DFT results

aluminum gallium arsenide (Al4GaAs5) [I-4, no. 82] by vdW-DF3-opt1 => hole effective mass mh* harmonically averaged over directions 0.200 mₑ
C4H9NO2Se [P-1, no. 2], under uniaxial strain of -1% in the [010] direction by r²SCAN+D3(BJ)+SOC => calculated lowest direct bandgap 4.380 eV
Co-Ni compound Co5Ni [Cmmm, no. 65], uniaxially strained by +1.6% along [100], zero transverse strain by v2-sregTM => DOS near EF (about ±0.2 eV) 1.045 states/eV per atom, near-EF spin polarization -72.73 %, max. atomic spin moment ms 1.802 μB
Co-Au-Mg compound CoAu4Mg3 [I4/mmm, no. 139] by DFT (LDA) => magnetization M 0.20 μB/atom
Ti3Ru2Cu [I4/mmm], I4/mmm order with 67% unlike pairs by DFT-r2SCAN => ΔHf -0.56 eV/atom
HfSe2Te6TiZr2 [P1, no. 1] by DFT (LDA) => DOS near EF (about ±0.4 eV) 0.366 states/eV per atom
Pd3SeS5 [R3] by r²SCAN+D3(BJ) => cell length a 6.209 Å, lattice parameter c 14.37 Å, volumetric mass density 5.798 g/cm^3, mean nearest-neighbor separation 2.405 Å, minimum distance from Se to its nearest neighbors 2.490 Å, maximum first-shell Se–neighbour separation r_max 2.490 Å
Fe-Pt-Ni compound Fe2Pt3Ni2 [Cm, no. 8], -3% biaxial strain parallel to (010) by DFT (LDA) => DOS near EF (about ±0.2 eV) 1.175 states/eV per atom, near-EF spin polarization -25.67 %, max. atomic spin moment ms 2.720 μB
GeO8Si3 [I-42m, no. 121] by rev-vdW-DF2 => CBM effective mass 0.50 mₑ
As3GaIn3P [P4/mmm, no. 123] by DFT-r2SCAN => volume 21.5 Å3/atom
CaMgPH [P63mc] by MS0 => volume 18.8 Å3/atom
Pt3SSe5 [P31m, no. 157], under uniaxial strain of +1.5% in the [11-20] direction by MN12-SX => calculated lowest direct bandgap 0.361 eV